First-principles data

Q: What does hybrid DFT (HSE06) give for the (110) surface of Ca3In3Sn2 (Cmcm) (8.7 Å film) (remark: doubtful: it includes the strain energy of another functional's geometry)?
A: The surface energy is 0.7 J/m².

Q: What does DFT (LDA) give for the (0001) surface of Cu3Sn (P63/mmc) (4.2 Å film) (remark: doubtful: it includes the strain energy of another functional's geometry)?
A: The surface energy is 1.3 J/m².

Task: estimate the hybrid DFT (HSE06) result for a (100)-oriented surface of Al$_{4}$Ni$_{2}$PtIr (No. 107) (thickness t = 8.1 Å) (remark: doubtful: it includes the strain energy of another functional's geometry).
Answer: surface energy 1.7 J/m²

Task: estimate the EAM (force field) result for a (100)-oriented surface of CuAgCo$_{2}$ (No. 139) (thickness t = 8.9 Å).
Answer: surface energy 1.5 J/m²

Q: What does MACE-MPA-0 (machine-learned potential) give for a (100)-oriented surface of NiPt$_{4}$Co$_{3}$ (No. 139) (thickness t = 5.7 Å)?
A: The surface energy is 2.0 J/m².

Q: What does HISS+SOC give for a (001)-oriented surface of Sr$_{8}$N$_{4}$O (No. 216) (thickness t = 5.4 Å) (remark: doubtful: it includes the strain energy of another functional's geometry)?
A: The surface energy is 0.4 J/m².

Task: estimate the optB88-vdW result for the (110) surface of BaSr2Zn (P4/mmm) (8.4 Å film) (remark: doubtful: it includes the strain energy of another functional's geometry).
Answer: surface energy 0.7 J/m²

Q: What does DFT-PBEsol give for a (101)-oriented surface of Rh$_{5}$Y$_{4}$Ca (No. 123) (thickness t = 10.0 Å)?
A: The surface energy is 1.9 J/m².

Q: What does rMS-RPBEl give for the (110) surface of VW2GeSi5 (I4mm) (6.8 Å film) (remark: doubtful: it includes the strain energy of another functional's geometry)?
A: The surface energy is 2.3 J/m².

Q: What does BLYP give for a (101)-oriented surface of PdRb$_{2}$I$_{6}$ (No. 87) (thickness t = 6.3 Å) (remark: doubtful: it includes the strain energy of another functional's geometry)?
A: The surface energy is 0.0 J/m².

Task: estimate the PET-OMAD-S (machine-learned potential) result for a (110)-oriented surface of AuMoZr$_{2}$ (No. 123) (thickness t = 7.2 Å).
Answer: surface energy 1.8 J/m²

Q: What does DFT-PBEsol give for a (001)-oriented surface of Sn$_{6}$Co$_{4}$Ca (No. 121) (thickness t = 13.9 Å)?
A: The surface energy is 1.1 J/m².

Q: What does DFT-PBEsol give for the (10-11) surface of Ti2Au2C (R-3m) (5.2 Å film)?
A: The surface energy is 1.8 J/m².

Task: estimate the PET-MAD-S 1.6 (machine-learned potential) result for a (100)-oriented surface of CuAgSr (No. 119) (thickness t = 4.3 Å).
Answer: surface energy 0.8 J/m²

Q: What does PET-OMat-S (machine-learned potential) give for a (311)-oriented surface of L12 Co$_{3}$Ti (thickness t = 4.3 Å)?
A: The surface energy is 2.5 J/m².

Q: What does DFT-PBEsol give for a (100)-oriented surface of Cu$_{2}$Au$_{3}$Pd$_{3}$ (No. 71) (thickness t = 7.8 Å)?
A: The surface energy is 1.7 J/m².